First-principles data

With HSE06 on r²SCAN geometries, we obtain for an O atom (bonded to 2 In and 1 Ga; 3.96 Å from the defect) at an O vacancy with one H 3.4 Å away (charge -1; as H on metal; the missing O was bonded to 3 In and 1 Ga; the metals nearest to the vacant site are In at 1.5 Å, In at 2.0 Å, Ga at 2.2 Å, In at 3.3 Å and Ga at 3.6 Å) in amorphous In-Ga oxide (In:Ga = 1:1) (remark: such values missed their lab check; a learned potential made the glass; metals trap two of the electrons, and in HSE06 such forms are almost never as stable as charge +1) a C_Q (e²qQ/h) of ¹⁷O of 5.34 MHz.

With DFT-r2SCAN, we obtain for an O atom (bonded to 4 Zn; 3.63 Å from the defect) at an O vacancy holding two H (charge 0; as two H on metals; the missing O was bonded to 4 Zn; nearest metals Zn at 1.6 Å, Zn at 1.8 Å, Zn at 2.3 Å, Zn at 2.6 Å and Zn at 3.4 Å) in amorphous Ga-Zn mixed oxide with a molar Ga-to-Zn ratio of 1:2 (remark: such values missed their lab check; a learned potential made the glass) a C_Q (e²qQ/h) of ¹⁷O of 3.00 MHz and a η (EFG) of 0.47.

Calculations on an O atom (bonded to 2 In and 1 Ga; 3.92 Å from the defect) at an O vacancy (charge +2; the missing O was bonded to 2 In and 2 Ga; nearest metals Ga at 1.7 Å, Ga at 2.2 Å, In at 2.5 Å, In at 2.9 Å and Ga at 3.1 Å) in amorphous In-Ga mixed oxide with a molar In-to-Ga ratio of 1:5 with HSE06 on r²SCAN geometries (remark: such values missed their lab check; a learned potential made the glass; includes a lasting rearrangement of the glass) yield a C_Q (e²qQ/h) of ¹⁷O of 4.18 MHz.

With HSE06 on r²SCAN geometries, we obtain for an O atom (bonded to 4 In; 2.72 Å from the defect) at interstitial H (charge +1; as a hydroxyl; nearest metals In at 2.5 Å, In at 2.6 Å, In at 2.7 Å, In at 2.8 Å and In at 3.0 Å) in am-In2O3 (remark: such values missed their lab check; a learned potential made the glass; the sign means little, as η is near 1) a C_Q (e²qQ/h) of ¹⁷O of 0.89 MHz.

Calculations on an O atom (bonded to 3 Ga; 2.71 Å from the defect) at interstitial H (charge +1; as a hydroxyl; nearest metals Ga at 2.4 Å, Ga at 2.5 Å, In at 2.6 Å, Ga at 2.9 Å and In at 3.3 Å) in amorphous In-Ga oxide (In:Ga = 1:2) with LAK on r²SCAN geometries (remark: such values missed their lab check; a learned potential made the glass; includes a lasting rearrangement of the glass) yield a C_Q (e²qQ/h) of ¹⁷O of 4.75 MHz.

With HSE06 on r²SCAN geometries, we obtain for an O atom (bonded to 3 In; 3.74 Å from the defect) at interstitial H (charge +1; as a hydroxyl; nearest metals In at 2.3 Å, Ga at 2.4 Å, Ga at 2.7 Å, In at 3.0 Å and In at 3.2 Å) in amorphous In-Ga oxide (In:Ga = 2:1) (remark: such values missed their lab check; a learned potential made the glass) a C_Q (e²qQ/h) of ¹⁷O of 5.13 MHz.

Calculations on an O atom (bonded to 2 Ga and 1 Zn; 2.02 Å from the defect) at interstitial H (charge +1; as a hydroxyl; nearest metals Ga at 2.6 Å, In at 2.7 Å, In at 2.7 Å, Zn at 3.2 Å and Ga at 3.2 Å) in amorphous In-Ga-Zn-O (In:Ga:Zn = 2:3:1) with DFT-r2SCAN (remark: such values missed their lab check; a learned potential made the glass; includes a lasting rearrangement of the glass) yield a C_Q (e²qQ/h) of ¹⁷O of 3.77 MHz and a η (EFG) of 0.73.

With HSE06 on r²SCAN geometries, we obtain for an O atom (bonded to 1 In and 2 Ga; 2.40 Å from the defect) at interstitial H (charge -1; as H on metal; nearest metals In at 1.7 Å, Ga at 2.6 Å, In at 2.7 Å, Ga at 2.8 Å and Zn at 2.8 Å) in amorphous In-Ga-Zn-O (In:Ga:Zn = 1:4:1) (remark: such values missed their lab check; a learned potential made the glass; usually not the lowest form at this charge) a C_Q (e²qQ/h) of ¹⁷O of 5.92 MHz.

Calculations on an O atom (bonded to 3 In and 1 Zn; 3.51 Å from the defect) at an O vacancy holding two H (charge 0; as two H on metals; the missing O was bonded to 4 In; nearest metals In at 1.9 Å, In at 2.1 Å, In at 2.4 Å, In at 2.6 Å and In at 3.4 Å) in amorphous In-Zn mixed oxide with a molar In-to-Zn ratio of 2:1 with HSE06 on r²SCAN geometries (remark: such values missed their lab check; a learned potential made the glass) yield a C_Q (e²qQ/h) of ¹⁷O of -2.49 MHz.

Calculations on an O atom (bonded to 4 In; 3.15 Å from the defect) at an O vacancy holding one H (charge +1; as H on metal; the missing O was bonded to 3 In; nearest metals In at 2.0 Å, In at 2.5 Å, In at 3.2 Å, In at 3.3 Å and Ga at 3.5 Å) in amorphous In-Ga-Zn-O (In:Ga:Zn = 3:2:1) with LAK on r²SCAN geometries (remark: such values missed their lab check; a learned potential made the glass; the sign means little, as η is near 1) yield a C_Q (e²qQ/h) of ¹⁷O of -1.60 MHz.

Calculations on an O atom (bonded to 3 Ga; 3.05 Å from the defect) at interstitial H (charge +1; as a hydroxyl; nearest metals Ga at 2.4 Å, Ga at 2.5 Å, Ga at 3.0 Å, Ga at 3.1 Å and Ga at 3.2 Å) in am-Ga2O3 with HSE06 on r²SCAN geometries (remark: such values missed their lab check; a learned potential made the glass) yield a C_Q (e²qQ/h) of ¹⁷O of 6.13 MHz.

Calculations on an O atom (bonded to 3 Zn; 3.81 Å from the defect) at an O vacancy holding two H (charge +2; as one H on metal and a hydroxyl; the missing O was bonded to 2 Ga and 1 Zn; nearest metals Ga at 1.8 Å, Zn at 2.2 Å, Ga at 2.9 Å, Zn at 3.1 Å and Ga at 3.2 Å) in amorphous Ga-Zn mixed oxide with a molar Ga-to-Zn ratio of 1:1 with DFT-r2SCAN (remark: such values missed their lab check; a learned potential made the glass) yield a C_Q (e²qQ/h) of ¹⁷O of 3.23 MHz and a η (EFG) of 0.84.

With LAK on r²SCAN geometries, we obtain for an O atom (bonded to 1 Ga and 2 Zn; 3.49 Å from the defect) at interstitial H (charge -1; as H on metal; nearest metals Ga at 1.7 Å, In at 1.9 Å, In at 2.3 Å, Zn at 3.2 Å and Ga at 3.5 Å) in amorphous In-Ga-Zn oxide (In:Ga:Zn = 3:1:2) (remark: such values missed their lab check; a learned potential made the glass; usually not the lowest form at this charge) a C_Q (e²qQ/h) of ¹⁷O of 3.89 MHz.

Calculations on an O atom (bonded to 2 In and 1 Zn; 3.20 Å from the defect) at interstitial H (charge +1; as a hydroxyl; nearest metals Ga at 2.3 Å, Ga at 2.6 Å, In at 2.8 Å, Zn at 2.9 Å and In at 3.0 Å) in a-InGaZnO4 obtained at a quenching rate of 3 K ps⁻¹ with LAK on r²SCAN geometries (remark: such values missed their lab check; a learned potential made the glass; includes a lasting rearrangement of the glass) yield a C_Q (e²qQ/h) of ¹⁷O of 4.83 MHz.

Calculations on an O atom (bonded to 3 In and 1 Ga at 1.96 to 2.44 Å) in amorphous In-Ga-Zn-O (In:Ga:Zn = 4:1:1) (defect-free, quenched sample 6) with DFT-r2SCAN (remark: such values missed their lab check; a learned potential made the glass) yield a C_Q (e²qQ/h) of ¹⁷O of 3.44 MHz and a η (EFG) of 0.35.

With HSE06 on r²SCAN geometries, we obtain for an O atom (neighbours Zn at 1.89 Å (which has 4 O), Zn at 1.94 Å (3 O), In at 2.05 Å (4 O); 2.42 Å from the defect) at an O vacancy holding one H (charge +1; as H on metal; the missing O was bonded to 2 In and 2 Zn; nearest metals Zn at 1.9 Å, Zn at 1.9 Å, In at 2.1 Å, In at 2.5 Å and Zn at 3.7 Å) in amorphous In-Ga-Zn-O (In:Ga:Zn = 3:1:1) (remark: such values missed their lab check; a learned potential made the glass) a C_Q (e²qQ/h) of ¹⁷O of 5.61 MHz and a η (EFG) of 0.67.

Calculations on an O atom (bonded to 1 In, 1 Ga and 1 Zn; 3.12 Å from the defect) at interstitial H (charge -1; as a hydroxyl; nearest metals Zn at 2.5 Å, In at 2.8 Å, In at 3.0 Å, In at 3.1 Å and Zn at 3.2 Å) in amorphous In-Ga-Zn-O (In:Ga:Zn = 2:1:2) with DFT-r2SCAN (remark: such values missed their lab check; a learned potential made the glass; metals trap two of the electrons, and in HSE06 such forms are almost never as stable as charge +1) yield a C_Q (e²qQ/h) of ¹⁷O of 4.56 MHz and a η (EFG) of 0.55.

Calculations on an O atom (bonded to 3 Zn; 3.77 Å from the defect) at interstitial H (charge -1; as H on metal; nearest metals Zn at 1.6 Å, Ga at 1.8 Å, Ga at 2.9 Å, Zn at 3.1 Å and Zn at 3.2 Å) in amorphous Ga-Zn mixed oxide with a molar Ga-to-Zn ratio of 2:1 with HSE06 on r²SCAN geometries (remark: such values missed their lab check; a learned potential made the glass; usually not the lowest form at this charge) yield a C_Q (e²qQ/h) of ¹⁷O of 5.66 MHz.

Calculations on an O atom (bonded to 2 In and 2 Zn at 2.00 to 2.13 Å) in amorphous In-Zn oxide (In:Zn = 1:1) (defect-free, quenched sample 6) with HSE06 on r²SCAN geometries (remark: such values missed their lab check; a learned potential made the glass) yield a C_Q (e²qQ/h) of ¹⁷O of 3.56 MHz.

With LAK on r²SCAN geometries, we obtain for an O atom (bonded to 2 Ga and 1 Zn; 3.71 Å from the defect) at interstitial H (charge +1; as a hydroxyl; nearest metals Zn at 2.3 Å, Zn at 2.4 Å, Zn at 2.8 Å, Zn at 2.9 Å and In at 2.9 Å) in amorphous In-Ga-Zn-O (In:Ga:Zn = 1:3:6) (remark: such values missed their lab check; a learned potential made the glass) a C_Q (e²qQ/h) of ¹⁷O of 5.45 MHz.

Calculations on an O atom (bonded to 3 In and 1 Zn; 3.86 Å from the defect) at an O vacancy with one H 3.5 Å away (charge -1; as H on metal; the missing O was bonded to 1 In and 3 Zn; the metals nearest to the vacant site are In at 1.6 Å, Zn at 1.9 Å, Zn at 2.6 Å, Zn at 2.6 Å and Zn at 3.0 Å) in amorphous In-Zn mixed oxide with a molar In-to-Zn ratio of 1:5 with HSE06 on r²SCAN geometries (remark: such values missed their lab check; a learned potential made the glass; metals trap two of the electrons, and in HSE06 such forms are almost never as stable as charge +1; includes a lasting rearrangement of the glass) yield a C_Q (e²qQ/h) of ¹⁷O of 1.95 MHz.

Calculations on an O atom (bonded to 1 In, 1 Ga and 2 Zn; 2.50 Å from the defect) at an O vacancy with one H 2.6 Å away (charge -1; as H on metal; the missing O was bonded to 3 In and 1 Zn; the metals nearest to the vacant site are In at 1.8 Å, Zn at 2.3 Å, In at 2.3 Å, In at 2.6 Å and Zn at 2.8 Å) in amorphous In-Ga-Zn-O (In:Ga:Zn = 2:1:3) with HSE06 on r²SCAN geometries (remark: such values missed their lab check; a learned potential made the glass; it may ionize in a larger cell; metals trap two of the electrons, and in HSE06 such forms are almost never as stable as charge +1) yield a C_Q (e²qQ/h) of ¹⁷O of -3.04 MHz.

With HSE06 on r²SCAN geometries, we obtain for an O atom (bonded to 3 Ga; 2.95 Å from the defect) at an O vacancy (charge 0; the missing O was bonded to 2 Ga and 1 Zn; nearest metals Ga at 1.2 Å, Ga at 1.6 Å, Zn at 2.5 Å, Ga at 3.1 Å and Ga at 3.3 Å) in amorphous Ga-Zn mixed oxide with a molar Ga-to-Zn ratio of 5:1 (remark: such values missed their lab check; a learned potential made the glass) a C_Q (e²qQ/h) of ¹⁷O of 5.62 MHz.

With LAK on r²SCAN geometries, we obtain for an O atom (bonded to 2 Ga and 1 Zn; to 2 Ga and 2 Zn without the defect; 2.77 Å from the defect) at interstitial H (charge -1; as H on metal; nearest metals Ga at 1.6 Å, Zn at 2.2 Å, Zn at 2.6 Å, Ga at 3.1 Å and Ga at 3.2 Å) in amorphous In-Ga-Zn-O (In:Ga:Zn = 1:2:1) (remark: such values missed their lab check; a learned potential made the glass; usually not the lowest form at this charge; includes a lasting rearrangement of the glass) a C_Q (e²qQ/h) of ¹⁷O of -4.21 MHz.